Simulation summary

At the PBE0-D3(BJ)/SMD//B3LYP-D4 level, the aqueous oxidation of the Si-C bond in SiF3-CH2SiH3, a cluster model of SiC or SiCO, by H2O2 (3 extra explicit H2O, [etchant] = 1 M, multistep oxidation pathway) (remark: this method missed its lab check) shows a maximum Gibbs energy rise from the reactants or any minimum to a later transition state at 25 °C of 115.4 kJ mol⁻¹ and a log₁₀(k_TST/s⁻¹) per bond (25 °C, [etchant] = 1 M) of -7.4.